First-principles data

As₄O₂Se₃S in P1, triclinic by HISS (remark: doubtful: it includes the strain energy of another functional's geometry) => mixing enthalpy with respect to P1 As₂OS₂ and P1 As₂OSe₂ 21.92 meV/atom
As₂OSeS in P1, triclinic by rVV10 (remark: doubtful: the cell and its end members may not have kept one structure) => mixing enthalpy with respect to P1 As₂OS₂ and P1 As₂OSe₂ 9.361 meV/atom